{"formula": "tantalum tungsten nitride TaW5N6", "sg": "P3m1", "xc": "SCAN", "mean density of states in a window of roughly ±0.4 eV centred on EF [states/eV per atom]": 0.649}
{"formula": "GaIn3N2As2", "sg": "P-4m2", "xc": "r²SCAN", "mean density of states in a window of roughly ±0.4 eV centred on EF [states/eV per atom]": 0.122}
{"formula": "indium telluride In4Te3", "sg": "R-3m", "case": "point defect Pb_In (next to 6 Te), 1 out of 16", "xc": "PBEsol", "mean density of states in a window of roughly ±0.4 eV centred on EF [states/eV per atom]": 0.409}
{"formula": "CuO", "sg": "P42/mmc", "case": "H substituting for O, 1 in 16", "xc": "r²SCAN", "mean density of states in a window of roughly ±0.4 eV centred on EF [states/eV per atom]": 0.503}
{"formula": "β-Ti3Au", "sg": "Pm-3n", "case": "Pt substituting for Au, 1 in 8", "xc": "r2SCAN+rVV10", "mean density of states in a window of roughly ±0.4 eV centred on EF [states/eV per atom]": 1.032}
{"formula": "FePdSi4", "sg": "R-3m", "case": "neutral Fe vacancy, 24-atom cell", "xc": "AM05", "mean density of states in a window of roughly ±0.4 eV centred on EF [states/eV per atom]": 0.373}
{"formula": "Ta2Mo2SSe7", "sg": "P3m1", "case": "As substituting for Se (site 4 of 7), 14.3% As", "xc": "optB88-vdW", "remark": "doubtful", "mean density of states in a window of roughly ±0.4 eV centred on EF [states/eV per atom]": 0.564}
{"formula": "Ti2CN", "sg": "R-3m", "case": "point defect V_C (q = 0), supercell of 28 atoms", "xc": "LDA", "mean density of states in a window of roughly ±0.4 eV centred on EF [states/eV per atom]": 0.315}
{"formula": "titanium tin sulfide TiSnS4", "sg": "P2/m", "xc": "rev-vdW-DF2", "mean density of states in a window of roughly ±0.4 eV centred on EF [states/eV per atom]": 0.232}
{"formula": "titanium niobium nitride TiNb7N8", "sg": "Pmm2", "xc": "r²SCAN", "mean density of states in a window of roughly ±0.4 eV centred on EF [states/eV per atom]": 0.267}
{"formula": "SnGeSi", "sg": "P3m1", "xc": "MS2", "mean density of states in a window of roughly ±0.4 eV centred on EF [states/eV per atom]": 0.043}
{"formula": "hafnium titanium niobium nitride HfTiNb2N4", "sg": "Pmm2", "case": "point defect V_Ti (q = 0), supercell of 32 atoms", "xc": "PBE", "mean density of states in a window of roughly ±0.4 eV centred on EF [states/eV per atom]": 0.374}